Calculated properties

Task: estimate the HSE06 on r2SCAN geometries result for interstitial Hf at the Lomer edge dislocation in Si (space group Fd-3m) (Burgers vector 1/2⟨110⟩, line along ⟨110⟩, glide plane (001), core structure: 5/7 ring, one defect per 15.4 Å of line) (remark: not checked against measurements; the crystal between the cell's cores is strongly sheared).
Answer: bulk defect level (0/-1) above Ev 1.10 eV